{"formula": "adsorbate-free Co(0001)", "case": "surface Co atom (bonded to 9 Co, and to Cl of the adsorbate; 0.1 Å above the adsorbate-free surface's top heavy atom; one of 7 alike) beside the adsorbed product of the step MoOCl4 → MoOCl3* + Cl*, coverage 1.19 per nm²", "xc": "RPBE ΔSCF on r2SCAN+rVV10 geometries", "remark": "its lab check passed, but had no case like this; the product may have lower forms; about the mean of a spin-split line", "E_B(Co 2p3/2) − E_B(substrate Co 2p3/2) [eV]": -0.21}
{"formula": "bare CoSi2(111), ending in a Si-Co-Si trilayer", "case": "surface Co atom (bonded to 7 Si, and to Si of the adsorbate; 0.5 Å below the adsorbate-free surface's top heavy atom; one of 2 alike) beside reacted Si2H6 (split into SiH3 (on Co) and SiH3 (on Co and Si)), coverage 0.91 per nm²", "xc": "PBEsol ΔSCF on r2SCAN+rVV10 geometries", "remark": "its lab check passed, but had no case like this; other products may be lower", "E_B(Co 2p3/2) − E_B(substrate Co 2p3/2) [eV]": -0.02}